Simulation summary

r2SCAN predicts that P incorporated on the Ge sublattice (P<sub>Ge</sub>) in GeN<sub>3</sub>Sr<sub>3</sub> (space group R-3, no. 148) (1 out of 6) has a net spin moment of the cell of 1 μB and a largest spin moment on one atom of 0.016 μB. PET-OMAD-S (machine-learned potential) gives Au<sub>7</sub>CuPd (space group P312, no. 149) a transverse speed of sound in a polycrystal of 1.251 km/s and an elastic Debye temperature of 167.3 K. PBEsol predicts that Mg2Cd3Se2Te3 (space group Cm) has an energy of formation of -0.67 eV/atom. r²SCAN+SOC gives a neutral S monovacancy (V<sub>S</sub>) (next to 1 Hf and 2 Sn) in a sheet of HfS<sub>3</sub>Se<sub>3</sub>Sn<sub>2</sub> (supercell size: 27 atoms, reference: pure elements) (remark: doubtful: it includes the strain energy of another functional's geometry) a defect formation energy of 2.18 eV. r²SCAN+SOC gives La incorporated on the Ba sublattice (La<sub>Ba</sub>) in Ba<sub>2</sub>Pt<sub>3</sub>Si<sub>4</sub>Zn (space group C222, no. 21) (1 out of 6) a density of states within about 0.4 eV of the Fermi level of 0.430 states/eV per atom. r²SCAN+SOC gives the (100) facet of PtSi<sub>2</sub>Ti (space group Pmn2<sub>1</sub>, no. 31) (4.0 Å thick film) a density of states within about 0.2 eV of the Fermi level of 0.526 states/eV per atom. SG4 predicts that Si incorporated on the Ga sublattice (Si<sub>Ga</sub>) (site 1 of 3) in As<sub>2</sub>Ga<sub>3</sub>Sb (space group P2<sub>1</sub>, no. 4) (1 out of 12) has a calculated gap between filled and empty levels of 0.000 eV. rev-vdW-DF2 predicts that Hf5Fe2Au (space group I4/mcm) has a density of states within about 0.4 eV of the Fermi level of 0.882 states/eV per atom. HSE06 gives the (110) facet of MnP-type PW (7.0 Å thick film) (remark: doubtful: it includes the strain energy of another functional's geometry) a surface energy of 2.51 J/m2. LDA predicts that an atomically thin sheet of GeSnTe<sub>2</sub> (space group Pmc2<sub>1</sub>, no. 26) (number of layers: 2) (remark: doubtful: the cells may differ in a second way, such as a distortion that only some of them made, so their differences needn't come from the stated change) has an electron affinity of 3.57 eV. HSE06 gives the (110) surface of RhCoZnAl (space group F-43m) (4.1 Å film) a net moment of 0.50 μB/atom. PBEsol gives a neutral Ag monovacancy (V<sub>Ag</sub>) in AgCo<sub>6</sub>Cu (space group C2/m, no. 12) (simulation box of 32 atoms) a mean outward shift of the defect site's first shell of neighbours of -0.125 Å and a largest shift of a host atom of 0.224 Å.